Simulation summary

r2SCAN+rVV10 run on ZnEt2 adsorbed on Ge(100)-(2×1), with one OH and one H on each dimer, and every OH on the same side of the row, coverage 0.78 per nm², reacted: split into ZnC2H6O (with OH from the surface, on O) and C2H5 (on Ge), 1 Zn-C bond opened (remark: not checked against measurements; other products may be lower) finished: reactive adsorption energy from the gas (negative if exothermic) = -1.57 eV
rev-vdW-DF2//r2SCAN+rVV10 run on NF3 on an a-InGaZnO4 surface with an OH density of 6.9 nm⁻², coverage 0.86 per nm², reacted: split into NOF (with O from the surface, unbound), F (on Ga and Zn) and F (on Ga), 2 F-N bonds opened (remark: not checked against measurements; one small patch, and a learned potential made the glass; the surface is metastable, as it has a lower form; other products may be lower) finished: reactive adsorption energy from the gas (negative if exothermic) = -4.33 eV
r2SCAN+rVV10 run on ZnMe2 adsorbed on fluorinated bixbyite In2O3(111), with 10.1 F per nm², coverage 0.56 per nm², reacted: split into ZnCH3 (on F) and CH3 (on O), 1 Zn-C bond opened (remark: not checked against measurements; electrons probably enter the slab's conduction band, so it's sensitive to the cell and method; one of several forms of this termination; other products may be lower) finished: reactive adsorption energy from the gas (negative if exothermic) = -1.78 eV
vdW-DF2 run on SOCl2/c-TaN(100), clean surface, distorted, coverage 0.65 per nm², reacted: split into SO (on Ta) and 2 × Cl (on Ta), 2 S-Cl bonds opened (remark: the same calculation in r2SCAN+rVV10 missed its lab check; the clean slab has a lower form in this method; distant slab atoms move, so it may depend on the cell's size; the thin slab distorts; the surface is metastable, as it has a lower form) finished: reactive adsorption energy from the gas (negative if exothermic) = -7.47 eV
RPBE-D3//r2SCAN+rVV10 run on SiF4 adsorbed at the a-Al2O3 surface with an F density of 7.2 per nm², coverage 0.90 per nm², reacted: split into SiF3 (on Al, F and O) and F (on Al), 1 Si-F bond opened (remark: not checked against measurements; one small patch, and a learned potential made the glass; the surface is metastable, as it has a lower form; other products may be lower) finished: reactive adsorption energy from the gas (negative if exothermic) = -1.05 eV
rev-vdW-DF2 run on clean C54-TiSi2(001) with adsorbed RuO4, coverage 0.64 per nm², reacted: split into RuO3 (on Si and Ti) and O (on Si and Ti), 1 Ru-O bond opened (remark: not checked against measurements; the thin slab distorts; the surface is metastable, as it has a lower form; other products may be lower) finished: reactive adsorption energy from the gas (negative if exothermic) = -9.96 eV
rev-vdW-DF2//r2SCAN+rVV10 run on Zr(NMe2)4 adsorbed on hydroxylated rutile SnO2(110), with 4.7 terminal OH and 4.7 bridging OH per nm², coverage 0.78 per nm², reacted: ZrC8H26N4 (with H2 from the surface, on O) (remark: not checked against measurements; depends on the slab's thickness; other products may be lower) finished: reactive adsorption energy from the gas (negative if exothermic) = -3.04 eV
HSE06-D3//r2SCAN+rVV10 run on SiF4 adsorbed on bare AlN(10-10), coverage 1.08 per nm², reacted: split into SiF3 (on Al and N) and F (on Al), 1 Si-F bond opened (remark: not checked against measurements; other products may be lower) finished: reactive adsorption energy from the gas (negative if exothermic) = -3.76 eV